DFT results

Formula, Space group, Case, lab value, Functional, Calculated band-gap energy [eV]
molybdenum platinum silicide MoPtSi, "I4mm, No. 107", -, -, DFT (LDA), 0.00
6H-SiC, -, +1.2% biaxial strain in the (11-20) plane, "unstrained SiC (6H, P63mc): band gap = 3.0 eV (indirect)", DFT-PBEsol, 1.77
cubic SrTiO3, Pm-3m, -, band gap = 3.25 eV (cubic perovskite), GW (G0W0@PBE), 3.31
monoclinic HfO2, P21/c, +1% biaxial strain in the (001) plane, "unstrained HfO2 (monoclinic, P21/c): band gap = 5.7 eV", HSE06@PBE, 5.78
ordered Hf0.8Zr0.2C, "R-3m, No. 166", -, -, DFT-PBEsol, 0.00
K2AgFeH6, P4/mmm, -, -, AM05, 0.00
potassium lanthanum hafnium oxide KLaHf2O6, "I-42m, No. 121", -1.5% uniaxial strain along [001], -, HSE06@PBE, 5.94
In3P2As, "Cm, No. 8", -2% biaxial strain in the (001) plane, -, HSE06@PBE, 0.96